Computed values

Compound, Functional, Remark, "E_ads at the step foot (vs. free atom, negative = bound) [eV]"
stepped Au(100) surface with a single Sb adatom at a close-packed step, DFT-PBEsol, not checked against measurements, -4.122
isolated Pd(ads) at step B (triangular microfacet) of Zn(0001), r²SCAN+rVV10, "this method missed its lab check on metal adatoms; the adatom is metastable, as it's lower once it enters or rearranges the surface", -4.546
isolated Al(ads) at step B (triangular microfacet) of Ru(0001), r²SCAN+rVV10, this method missed its lab check on metal adatoms; the slab's magnetism may be an artefact, -5.218
a single Sb adatom at an A step (with a square microfacet) of Ir(111), r²SCAN+rVV10, not checked against measurements, -5.900
isolated Mn adatom at the A step of stepped Mg(0001) (square microfacet), DFT-PBEsol, "the same calculation in r2SCAN+rVV10 missed its lab check on metal adatoms; the adatom is metastable, as it's lower once it enters or rearranges the surface", -2.588
isolated Ag adatom at the A step of stepped Pt(111) (square microfacet), DFT-PBEsol, the same calculation in r2SCAN+rVV10 missed its lab check on metal adatoms, -3.522
stepped V(110) surface with a single Cu adatom at a close-packed step, RPBE, the same calculation in r2SCAN+rVV10 missed its lab check on metal adatoms; the program warned about an electronic state, -3.397
isolated Mn adatom at the A step of stepped Os(0001) (square microfacet), DFT-PBEsol, the same calculation in r2SCAN+rVV10 missed its lab check on metal adatoms, -5.198